Calculated properties

r²SCAN + spin-orbit coupling predicts that holes in monoclinic Ag4Ge2HgS7 (Cc) (remark: The undoped crystal's own electrons and holes change the coefficient by 10 μV/K or more up to 10¹⁹ per cm³ at 900 K, and the second set's often at heavier doping and lower temperature too. Those values, of which some even have their sign reversed, hang on the gap, and on giving electrons and holes the same relaxation time. r2SCAN usually makes a gap too narrow. HSE06 gives these bands a gap of 1.62 eV) has a Seebeck coefficient at 300 K (doping 1e+18 per cm³) of 583 μV/K, a Seebeck coefficient at 300 K (doping 1e+19 per cm³) of 385 μV/K, a Seebeck coefficient at 300 K (doping 1e+20 per cm³) of 192 μV/K and a Seebeck coefficient at 300 K (doping 1e+21 per cm³) of 34 μV/K. HSE06 + spin-orbit coupling predicts that electrons in Sn5SeS4 (C2/m) has a Seebeck coefficient at 300 K (doping 1e+18 per cm³) of -173 μV/K, a Seebeck coefficient at 300 K (doping 1e+19 per cm³) of -238 μV/K, a Seebeck coefficient at 300 K (doping 1e+20 per cm³) of -80 μV/K and a Seebeck coefficient at 300 K (doping 1e+21 per cm³) of -25 μV/K. HSE06 + spin-orbit coupling gives holes in triclinic scandium thiophosphate (ScPS4) (P-1) a Seebeck coefficient at 300 K (doping 1e+18 per cm³) of 597 μV/K, a Seebeck coefficient at 300 K (doping 1e+19 per cm³) of 400 μV/K, a Seebeck coefficient at 300 K (doping 1e+20 per cm³) of 210 μV/K and a Seebeck coefficient at 300 K (doping 1e+21 per cm³) of 76 μV/K. r²SCAN + spin-orbit coupling gives electrons in monoclinic HgSSn (P21/m) (remark: The undoped crystal's own electrons and holes change the coefficient by 10 μV/K or more up to 10²⁰ per cm³ at 300 K, up to 10²⁰ at 600 K and up to 10²⁰ at 900 K, and the second set's often at heavier doping and lower temperature too. Those values, of which some even have their sign reversed, hang on the overlap, and on giving electrons and holes the same relaxation time. r2SCAN can close a real gap. HSE06 gives these bands no gap) a Seebeck coefficient at 300 K (doping 1e+18 per cm³) of 49 μV/K, a Seebeck coefficient at 300 K (doping 1e+19 per cm³) of 45 μV/K, a Seebeck coefficient at 300 K (doping 1e+20 per cm³) of -17 μV/K and a Seebeck coefficient at 300 K (doping 1e+21 per cm³) of -38 μV/K. HSE06 + spin-orbit coupling gives electrons in orthorhombic lanthanum tantalate (LaTaO4) (Pbca) a Seebeck coefficient at 300 K (doping 1e+18 per cm³) of -545 μV/K, a Seebeck coefficient at 300 K (doping 1e+19 per cm³) of -346 μV/K, a Seebeck coefficient at 300 K (doping 1e+20 per cm³) of -150 μV/K and a Seebeck coefficient at 300 K (doping 1e+21 per cm³) of -21 μV/K. r²SCAN + spin-orbit coupling gives electrons in BaSrO2 (P4/mmm) a Seebeck coefficient at 300 K (doping 1e+18 per cm³) of -511 μV/K, a Seebeck coefficient at 300 K (doping 1e+19 per cm³) of -316 μV/K, a Seebeck coefficient at 300 K (doping 1e+20 per cm³) of -140 μV/K and a Seebeck coefficient at 300 K (doping 1e+21 per cm³) of -36 μV/K. HSE06 + spin-orbit coupling predicts that holes in beta-sodium trioxovanadate(V) (Pnma) (remark: The holes are so heavy that they may hop rather than move in bands, which the calculation assumes) has a Seebeck coefficient at 300 K (doping 1e+18 per cm³) of 805 μV/K, a Seebeck coefficient at 300 K (doping 1e+19 per cm³) of 607 μV/K, a Seebeck coefficient at 300 K (doping 1e+20 per cm³) of 409 μV/K and a Seebeck coefficient at 300 K (doping 1e+21 per cm³) of 215 μV/K. r²SCAN + spin-orbit coupling gives electrons in tetragonal Ag2La2O2SeTe (P4mm) a Seebeck coefficient at 300 K (doping 1e+18 per cm³) of -343 μV/K, a Seebeck coefficient at 300 K (doping 1e+19 per cm³) of -161 μV/K and a Seebeck coefficient at 300 K (doping 1e+20 per cm³) of -47 μV/K.